Calculated properties

## monoclinic gallium oxide, Vac(Ga)–Be(Ga) pair, charge -1, spin 1/2, on the Ga site with 4 O at a mean 1.84 Å and the Ga site with 6 O at a mean 2.00 Å, about C1 symmetry, nucleus: Ga with 4 O at 1.81 to 1.85 Å, 4.07 Å from the atom with the most spin
HSE06 results
remark: this charge is never the stable one; the ground state is unsure
C_Q(⁶⁹Ga): -20.4 MHz
quadrupolar asymmetry parameter η_Q: 0.36
site spin magnetisation (Voronoi-cell integration): 0.001 electrons
local p-channel spin population (PAW-sphere projection): 0.001 electrons

## the reaction Al(CH3)2Cl2* → Al(CH3)2Cl* + Cl* on Al/Ru-terminated RuAl(110)
RPBE//rev-vdW-DF2 results
remark: this method puts whole depositions too far uphill; a bond is so stretched that an adsorbate may be little more than its pieces
reaction energy relative to isolated adsorbed species, without coadsorbate interactions: -0.41 eV

## F-terminated amorphous HfO2 (6.7 F nm⁻²), surface F atom (bonded to Hf; accepting an H bond from O; 0.7 Å below the adsorbate-free surface's top heavy atom; one of 2 alike) beside intact adsorbed HCOOH, surface concentration Γ = 0.84 nm⁻²
HSE06 ΔSCF on r2SCAN+rVV10 geometries results
remark: its lab check passed, but had no case like this; one small patch, and a learned potential made the glass; the surface is metastable, as it has a lower form; at best metastable, as a reacted form is lower; a bond of the surface opens
E_B(F 1s) (adsorbate-free surface E_vac = 0, calibrated to one experimental line): 690.33 eV

## wurtzite AlN in P63mc, Hg on Al's site, charge 0, spin 1/2, about C3v symmetry, nucleus: N with 3 Al at 1.83 to 1.87 Å and 1 Hg at 2.16 Å, 3.54 Å from the atom with the most spin, mean of 3 alike
HSE06 results
¹⁴N isotropic hyperfine coupling constant: 0.91 MHz
¹⁴N anisotropic hyperfine constant b (A∥ = a + 2b): 3.24 MHz
e²Qq/h (¹⁴N): 2.06 MHz
quadrupolar asymmetry parameter η_Q: 0.26
site spin magnetisation (Voronoi-cell integration): 0.059 electrons
s-orbital spin population in the atom's PAW sphere: 0.001 electrons

## amorphous indium gallium oxide with an atomic In:Ga ratio of 3:1, Ga atom (bonded to 4 O; 2.01 Å from the defect) at an O vacancy (charge +2; the missing O was bonded to 2 In and 2 Ga; nearest metals Ga at 2.0 Å, Ga at 2.1 Å, In at 2.6 Å, In at 2.7 Å and In at 3.6 Å)
LAK on r2SCAN geometries results
remark: such values missed their lab check; a learned potential made the glass; the sign means little, as η is near 1
NQCC C_Q for Ga-71: 16.5 MHz

## bare Ta(110) substrate, ordered monolayer of the phosphonic acid C2H7O3P (R-PO(OH)2 → RPO3H* + ½ H2, R = ethyl), grafting density 5.21 molecules/nm², 2 per simulation cell
BEEF-vdW on rev-vdW-DF2 geometries results
remark: not checked against measurements
reaction energy per molecule relative to the uncoated surface and gas-phase molecules (negative = favorable): -2.44 eV
WF of the uncoated surface: 5.00 eV

## Si (Fd-3m) substitutionally doped with 1.5×10²¹ cm⁻³ V (3.12 at.%), periodic arrangement of neutral dopant atoms, cell size and shape as in the undoped r2SCAN bulk
r2SCAN results
average relative lattice constant change expected on relaxing the supercell: 0.344 %
(Δa/a)/N_dopant: 2.22 Å3

## the first transition state in the aqueous cleavage of the Si-O bond of Si(OH)3-OAs(OH)2 (a cluster model of arsenic-doped oxide) by HF with HCl, 3 further explicit waters, etchant at 1 mol/L, its parts already together, associative path; at this point: Si-F forms and H transfer
B3LYP-D4/C-PCM results
Si-O bond distance (bond to the leaving group): 1.625 Å
magnitude of the imaginary vibrational frequency: 237 1/cm
forming Si–F bond distance: 2.274 Å
entering group–reaction centre–leaving group angle: 83 °

## H at the Σ9 (221)[1-10] symmetric tilt grain boundary in fcc Ir, interstitially segregated, 1.13 solute atoms per square nanometre
LAK + Landauer transport results
remark: the same calculation in r2SCAN missed its lab check on pure metals' clean boundaries; may not be converged
excess specific resistance relative to the clean boundary: 0.014 fΩ m²
AR: 0.688 fΩ m²
mean reflection coefficient for electrons: 57.0 %
area-normalized Landauer conductance: 0.8277 ×10¹⁵ S/m²

## amorphous In-Ga-Zn-O (In:Ga:Zn = 1:2:1), O atom (bonded to 3 Ga at 1.84 to 1.98 Å), pristine, quenched model 5
LAK on r2SCAN geometries results
remark: such values missed their lab check; a learned potential made the glass
¹⁷O QCC (C_Q): 5.20 MHz

## reaction Co(iPr-dad)2(g) + SiH3N(CH3)2(g) → CoSi(s) + iPr-dad(g) + CH3CH(CH3)NCCHNC(CH3)CH3(g) + CH3NCH2(g) + 3 H2(g), iPr-dad: 1,4-diisopropyl-1,4-diazabutadiene
rev-vdW-DF2 results
remark: this method missed its lab check, putting depositions too far uphill
ΔE_rxn (electronic): 2.21 eV
reaction free energy at 200 °C with each gas at 1 bar: -1.14 eV
reaction free energy at 300 °C with each gas at 1 bar: -1.73 eV
reaction free energy at 400 °C with each gas at 1 bar: -2.32 eV

## EtOH adsorbed on GaAs(100)-(2×2), ending in As dimers with one H each, non-dissociative adsorption, θ = 0.78 nm⁻²
ωB97M-V//r2SCAN+rVV10 results
remark: not checked against measurements
energy of adsorption, negative when adsorption is favorable: -0.51 eV

## amorphous In-Ga-Zn-O (In:Ga:Zn = 1:3:2), O atom (bonded to 1 In, 1 Ga and 1 Zn at 1.85 to 2.05 Å), pristine, quenched model 8
LAK on r2SCAN geometries results
remark: such values missed their lab check; a learned potential made the glass
¹⁷O QCC (C_Q): 4.55 MHz

## monoclinic ZrO2 in P21/c, Hf on Zr's site next to Ti on Zr's site, charge -2, spin 1, about C1 symmetry, nucleus: Hf with 7 O at 2.08 to 2.27 Å, part of the defect, 3.4 Å from the atom with the most spin
PBEsol on HSE06 geometries results
site spin magnetisation (Voronoi-cell integration): 0.016 electrons

## a-In2O3, O atom (bonded to 4 In at 2.10 to 2.49 Å) (the lower in coupling of 2 such), pristine, quenched model 6
r2SCAN with semicore states results
remark: such values missed their lab check; a learned potential made the glass
¹⁷O QCC (C_Q): 2.42 MHz

## ZrO2 (polar orthorhombic, No. 29) doped with V on 6.25% of cation sites and N on 3.12% of anion sites, stress-free boundary conditions, one quasirandom Zr30V2O62N2 simulation cell, whole-cell polarization switching that swaps polar and spacer layers
HSE06 on r2SCAN+rVV10 geometries results
remark: not checked against measurements
polarization reversal barrier: 30.9 meV per formula unit